Calculated properties

HSE06 run on AlN, pair made of interstitial hydrogen and a native nitrogen interstitial, charge +1, spin 1/2, about C1 symmetry, nucleus: Al with 4 N at 1.85 to 1.87 Å, 1.85 Å from the atom with the most spin (remark: the isotropic part lacks core polarization) finished: a_iso(²⁷Al) = -23.5 MHz, ²⁷Al anisotropic hyperfine constant b (A∥ = a + 2b) = 0.54 MHz
r2SCAN run on amorphous InGaZnO4 quenched at 270 K/ps, O atom (bonded to 3 In and 1 Ga; 3.22 Å from the defect) at interstitial H (charge -1; as H on metal; nearest metals Zn at 1.7 Å, In at 1.8 Å, Zn at 2.9 Å, Ga at 3.2 Å and In at 3.4 Å) (remark: not checked against measurements; a learned potential made the glass; usually not the lowest form at this charge; includes a lasting rearrangement of the glass; without the cell's charged background, about 0.2 eV higher per unit of positive charge; with the core hole its sign may differ) finished: O 1s BE shift (initial state only) vs. mean O BE of the defect-free film = 0.47 eV, defect-induced initial-state shift in the O 1s binding energy of the same atom = -0.52 eV
rev-vdW-DF2 run on reaction CH4* → CH3* + H* on Al-terminated θ-CuAl2(001) precovered with 8.2 CH3 per nm², supercell area of 1.46 nm² (remark: not checked against measurements; the surface itself rearranges; the layer rearranges into a higher form than its reference, and a lower one may exist) finished: reaction energy relative to isolated adsorbed species, without coadsorbate interactions = 1.13 eV
r2SCAN run on baddeleyite-type HfO2, interstitial boron, lowest formation energy configuration for each q (remark: not checked against measurements) finished: Ω_rel for q = +3 with E_F at the valence-band maximum = 5.6 Å3, relaxation volume (charge state +3, electron reservoir at the CBM) = 8.2 Å3, rate of change of the formation energy with equibiaxial tensile strain in (001), charge +3, Fermi level at the top of the valence band = -10 meV/%, strain derivative of the defect formation energy under uniaxial tension along [100], charge state +3, Fermi level at the VBM = 89 meV/%
r2SCAN run on interstitial H atom in the vicinity of the a-Al2O3/a-InGa3Zn2O8 interface, site in a-InGa3Zn2O8 at 0.6 Å from interface no. 1, bound to 1 O in the +1 state and to 1 Zn in the -1 state, Fermi energy at the a-InGa3Zn2O8 valence band edge, vs. H2 molecules (remark: one site in one model; its depth differs with its charge; not checked against measurements) finished: formation energy for a defect charge of +1 = -2.37 eV
r2SCAN run on cubic Ta in Im-3m, uniaxial tension along [111] superimposed on a constant hydrostatic tensile stress of 2 GPa, other stress components relaxed, stress and strain relative to the hydrostatic state (remark: the structure may change to another form before the highest stress; past the first instability in r2SCAN) finished: ε_trans (⊥ load, ⊥ [1-10]) at ε_axial = +20% = -5.7 %, ε_trans (⊥ load, ⊥ [1-10]) at ε_axial = +22.5% = -6.1 %, ε_trans (⊥ load, ⊥ [1-10]) at ε_axial = +25% = -6.5 %, ε_trans (⊥ load, ⊥ [1-10]) at ε_axial = +27.5% = -7.0 %, ε_trans (⊥ load, ⊥ [1-10]) at ε_axial = +30% = -7.4 %, ε_trans (⊥ load, ⊥ [1-10]) at ε_axial = +32.5% = -7.8 %
HSE06 on r²SCAN+rVV10 geometries run on polar orthorhombic Hf0.5Zr0.5O2 (space group Pca2₁), zero stress, one Hf16Zr16O64 special quasirandom structure (SQS) finished: calculated electronic band gap = 5.72 eV
HSE06 ΔSCF on r²SCAN geometries run on 2H-MoS2 in P63/mmc, tantalum substituting for molybdenum, 2H polytype, at the measured lattice, charge -1, atom: Mo with 6 S at 2.40 to 2.41 Å, 3.2 Å from the defect (remark: such values missed their lab check, which had only other elements) finished: binding-energy shift of the Mo 3d photoemission peak from its position in the defect-free material = -0.53 eV
PBEsol (partly with r²SCAN force constants) + T-matrix and Boltzmann transport run on InP, magnesium substituting for indium, defect charge -1, concentration 1e20 cm⁻³, carrier-phonon scattering not included (remark: the same calculation in r2SCAN missed its lab check on dopants that give free carriers; the defect's scattering is probably a little low; the change in the bonds probably reaches beyond the atoms calculated) finished: average inverse relaxation time for phonon-defect scattering at 0.5 THz = 0.055 ns⁻¹, average inverse relaxation time for phonon-defect scattering at 1 THz = 1.0 ns⁻¹, average inverse relaxation time for phonon-defect scattering at 1.5 THz = 9.1 ns⁻¹, average inverse relaxation time for phonon-defect scattering at 2 THz = 37 ns⁻¹, average inverse relaxation time for phonon-defect scattering at 3 THz = 120 ns⁻¹
r²SCAN+rVV10 with PBEsol's Born charges and ε∞ run on rutile TiO2 with 1 Ti replaced by Al and 1 interstitial hydrogen in a supercell of 8 formula units, most stable ordering in the search, (001) layer under -2% equibiaxial strain, P1 phase, a ≤ b along the ideal rutile axes, evaluated for one domain at constant strain and 0 K (remark: this method missed its lab check; r2SCAN+rVV10 missed a lab check of how strain shifts anatase's soft mode; undoped rutile TiO2 comes out much too soft) finished: induced out-of-plane polarisation at a field of 1 MV/cm, in the softer sense = 8.95 μC/cm², energy density ∫E dP on charging to 1 MV/cm in the softer of the two out-of-plane directions = 4.39 J/cm³
rev-vdW-DF2 run on SiHCl2(a) → SiCl2(a) + H(a) on the Mo(110) facet (remark: further bonds break past the saddle) finished: Si-H separation at the saddle point for the dissociating bond = 2.11 Å, rigid-slab imaginary frequency at the first-order saddle point, given as a positive number = 630 cm^-1, net charge on the adsorbate at the saddle point (Bader partitioning) = -0.70 e, ZPE correction to E_a,fwd = -0.08 eV
HSE06 run on Si, pair made of antimony on a lattice site and interstitial nitrogen, charge +1, spin 1/2, about Cs symmetry, nucleus: Si with 1 N at 1.73 Å and 2 Si at 2.29 Å, with the most spin (remark: sensitive to the k-mesh; the isotropic part lacks core polarization) finished: ²⁹Si HFC A_xx (principal value of smallest magnitude) = -99.1 MHz, ²⁹Si A-tensor principal component of second-largest magnitude = -99.9 MHz, ²⁹Si A-tensor eigenvalue of greatest magnitude = -247 MHz
transition-state theory on rev-vdW-DF2//r²SCAN+rVV10 run on amorphous WO3 slab with a surface OH density of 4.1 per nm², modeling the native oxide on tungsten, ethanol adsorbed, surface cell area 1.46 nm² (remark: not checked against measurements; one patch of a glass that a learned potential made) finished: molecular desorption activation energy from the local Arrhenius slope at 250 °C = 0.78 eV, lg(k_des/s⁻¹), molecular desorption, T = 150 °C = 8.6, lg(k_des/s⁻¹), molecular desorption, T = 250 °C = 10.4, lg(k_des/s⁻¹), molecular desorption, T = 350 °C = 11.6, lg(k_des/s⁻¹), molecular desorption, T = 450 °C = 12.4
ωB97M-V without VV10//ωB97X-D3(BJ) run on gaseous BHMe2, name: dimethylborane finished: molecular dipole moment = 0.42 D
HSE06 + Boltzmann transport with a constant mean free path run on C14 HfOs2, r2SCAN lattice parameters and atomic positions (remark: not checked against measurements) finished: orbital magnetoresistance with the field perpendicular to the current (three-axis average, field × mean free path = 100 T nm) = 2.5 %, orbital magnetoresistance with the field perpendicular to the current (three-axis average, field × mean free path = 1000 T nm) = 68 %, longitudinal orbital magnetoresistance Δρ/ρ at Bℓ = 100 T nm, averaged over three axes = 1.2 %, longitudinal orbital magnetoresistance Δρ/ρ at Bℓ = 1000 T nm, averaged over three axes = 24 %
BEEF-vdW on rescaled rev-vdW-DF2 geometries run on one Sn atom replacing one Si atom 3.2 Å under the Si-terminated (110) face of Mo3Si (remark: the same calculation in rev-vdW-DF2 missed its lab check on pure metals) finished: impurity formation energy E_form for Sn in place of Si, relative to the elemental solids α-Sn and Si = 1.81 eV